Computed values

compound	system	method	remark	result
(10-10) surface of β-Si3N4 terminated by NH2 (4.5 nm⁻²) and NH (4.5 nm⁻²)	etch step (*N)3Si(NH2) + H2O(g) → (*N)3Si(OH) + NH3(g) (H2O replacing NH2), simulation cell of 1.32 nm²	r²SCAN+rVV10	-	outward dipole difference per cell, μ_final − μ_initial, between the surfaces after and before the step, with any gaseous product desorbed -0.04 e Å
hydroxylated α-cristobalite SiO2(101) (4.9 OH/nm², single silanols)	etch step (*O)3Si(SH) + H2O(g) → (*O)2Si(OH)(SH) + *OH (H2O breaking the Si-O back bond), simulation cell of 1.63 nm²	r²SCAN+rVV10	-	Δμ⊥ per cell (initial surface → adsorbed products, outward positive) 0.10 e Å
Si0.5Ge0.5(100) with each Si–Ge dimer capped by OH at Si and H at Ge, alternating sides along the row	etch step (*Ge)(*GeH)(*Si)Si(OH) + HF(g) → (*Ge)(*GeH)(*Si)SiF + H2O(g) (HF replacing OH), central Si, starting bonds to O/Si/Ge/Ge = 1.66/2.36/2.40/2.47 Å, dissociation of the 1.66 Å bond, 1.22 nm² per cell	r²SCAN+rVV10	one random arrangement of the alloy	change in outward dipole moment per cell from the initial surface to the transition state 0.17 e Å; charge q on the reacting Si at the TS geometry by Hirshfeld partitioning 0.18 e; charge q on the reacting O at the TS geometry by Hirshfeld partitioning -0.17 e; charge q on the reacting F at the TS geometry by Hirshfeld partitioning -0.23 e; charge q on the reacting H at the TS geometry by Hirshfeld partitioning 0.13 e; outward dipole difference per cell, μ_final − μ_initial, between the surfaces after and before the step, with any gaseous product desorbed -0.13 e Å
bare Si(100), with buckled dimers (p(2×2))	reaction AlMe3 → AlMe2* + Me* (dissociative adsorption), in-plane supercell area of 1.18 nm²	r²SCAN+rVV10	-	change in the cell's outward dipole (with the products adsorbed, from the surface before the step) 0.36 e Å
Ge(111), with one H on each top Ge atom	etch step (*Ge)3GeH + CF2(g) → (*Ge)2GeH-CF2-*Ge (CF2 inserting into the Ge-Ge back bond), 1.25 nm² cell	r²SCAN+rVV10	-	change in outward dipole moment per cell from the initial surface to the transition state -0.02 e Å; charge q on the reacting C at the TS geometry by Hirshfeld partitioning 0.08 e; Δμ⊥ per cell (initial surface → adsorbed products, outward positive) -0.19 e Å
clean GaAs(110) surface	etch step HF(g) → F (on 1 Ga) + H (on 1 As) (HF splitting its H-F bond, starting over Ga and As), simulation cell of 1.35 nm²	r²SCAN+rVV10	-	change in outward dipole moment per cell from the initial surface to the transition state -0.06 e Å; Δμ⊥ per cell (initial surface → adsorbed products, outward positive) -0.16 e Å
bare AlN(10-10)	etch step CH2F2(g) → CH2 (on 1 N) + 2 F (each on 1 Al) (CH2F2 breaking its C-F bond), 0.93 nm² cell	r²SCAN+rVV10	-	Δμ⊥ per cell (initial surface → adsorbed products, outward positive) -0.33 e Å
slab of GaN(10-10) with one OH adsorbed at each top-layer Ga site and one H at each top-layer N site	etch step *NH + HCl(g) → Cl (on 1 Ga) + *NH-H (HCl splitting its H-Cl bond), simulation cell of 0.99 nm²	r²SCAN+rVV10	-	outward dipole difference per cell, μ_final − μ_initial, between the surfaces after and before the step, with any gaseous product desorbed -0.18 e Å
pristine wurtzite ZnO(10-10)	etch step *Zn + *OH + HCl(g) → *Zn-Cl + H2O(g) (HCl turning OH into H2O; once the site has reacted with 1 HCl), simulation cell of 1.34 nm²	r²SCAN+rVV10	-	outward dipole difference per cell, μ_final − μ_initial, between the surfaces after and before the step, with any gaseous product desorbed -0.13 e Å